First-principles data

r2SCAN gives a Ga atom (bonded to 5 O; to 4 O without the defect; 3.33 Å from the defect) at interstitial H (charge -1; as a hydroxyl; nearest metals Zn at 2.5 Å, In at 2.9 Å, Ga at 3.3 Å, Ga at 3.4 Å and Zn at 3.6 Å) in amorphous InGaZnO4 with a low mass density of 4.75 g cm⁻³ (remark: such values missed their lab check; a learned potential made the glass; it may ionize in a larger cell; metals trap two of the electrons, and in HSE06 such forms are almost never as stable as charge +1) a ⁷¹Ga quadrupole coupling C_Q (eQV_zz/h) of -16.9 MHz and a ηQ of 0.15.